Simulation summary

According to DFT (PBEsol), the (101) face of Nd2O2Te (space group I4/mmm, No. 139) (t_film = 3.8 Å) has a largest single-site spin moment (m_max) of 2.867 μ_B.
According to r2SCAN meta-GGA, ordered TiCl1.5I1.5 (space group Pm, No. 6) has a largest single-site spin moment (m_max) of 0.004 μ_B.